gaseous CH2F2 (name: difluoromethane) was studied in binary-encounter-Bethe (BEB) theory on Hartree-Fock orbitals with an ωB97M-V threshold (remark: not checked against measurements; its ionization threshold is unsure), where its electron-impact TICS at 15 eV equals 0.0893 Å², its electron-impact TICS at 20 eV equals 0.475 Å², its electron-impact TICS at 30 eV equals 1.75 Å², its electron-impact TICS at 50 eV equals 3.27 Å², its electron-impact TICS at 70 eV equals 3.93 Å² and its electron-impact TICS at 100 eV equals 4.23 Å². Within PBEsol, Sr-site co-substituted SrTiO$_3$ perovskite (1 La + 1 Na, 4-f.u. cell) (lowest arrangement found, stress-free, space group P1, pseudocubic axes a ≤ b ≤ c) (remark: not checked against measurements; functionals disagree on how polar it is; omits the quantum motion that keeps real SrTiO3 non-polar; includes local shifts around the defects) is found to have a mean Ti polar displacement along the a axis of 0.055 angstrom, a mean Ti polar displacement ⟨u$_b$⟩ of 0.013 angstrom and a mean Ti polar displacement ⟨u$_c$⟩ of 0.023 angstrom.